First-principles data

* [Pt(C2H3O2)(OH)3(H2O)2] in aqueous solution, octahedral, singlet, ligand bound by 1 carboxyl O; ligand, in any protonation state: acetate: B3LYP-D4/C-PCM with 12 explicit outer waters avg. d(Pt–O_carboxyl) 2.041 Å, mean Pt–OH bond distance 1.995 Å, average Pt–O_w bond distance 2.061 Å, no. of H-bonds donated to outer H₂O 6, number of hydrogen bonds accepted from outer-sphere water molecules 5